Simulation summary

Crystal & System & Functional & Remark & log₁₀ of the upper-bound high-pressure-limit rate coefficient in s⁻¹ at 200 °C & log₁₀ of the upper-bound high-pressure-limit rate coefficient in s⁻¹ at 300 °C & log₁₀ of the upper-bound high-pressure-limit rate coefficient in s⁻¹ at 400 °C \\
\hline
gas-phase reaction AlH3(NCMe) → AlH3 + MeCN & NCMe: acetonitrile & a collision-limit estimate on ωB97M(2)//PBE0-D3(BJ) & not checked against measurements & 7.4 & 9.0 & 10.1 \\